Computed values

Crystal & Symmetry & Case & measured & Method & Result \\
\hline
SrFeBe2H8 & #164 & - & - & r²SCAN & net spin moment 0.00 Bohr magnetons per atom \\
YAcSeS2 & #36 & - & - & HSE06 & calculated energy gap 1.66 eV \\
TlBiCdTe3 & #160 & - & - & HSE06 & calculated direct gap Eg^dir 1.14 eV \\
CoNi3 & #194 & - & Co0.25Ni0.75 (alloy, Fm-3m): saturation moment per atom = 0.89 μB & PBE & net spin moment 0.94 Bohr magnetons per atom \\
K5As2O4(N3)3 & P1 & gap: HSE06, wavelength: 589, thickness: 500 & - & an independent-particle absorption spectrum (r²SCAN+rVV10, shifted to HSE06's gap) & Abbe number 28.6 \\
GdB2C & #51 & - & - & r²SCAN & density ρ 6.90 g/cm3; signed distance to the hull of all other phases (positive above) 59 meV/atom; cohesive energy Ec 6.51 eV/atom; N(EF) 0.26 per eV per atom \\
AgTa2F12 & #2 & - & - & PBE & max. atomic moment 0.57 μ_B; saturation magnetic polarisation Js 0.04 T; FM stabilisation energy against the most favourable competing order 0.0 meV per magnetic atom \\
CsCdI3 & #2 & - & - & HSE06 & net spin moment 0.00 Bohr magnetons per atom \\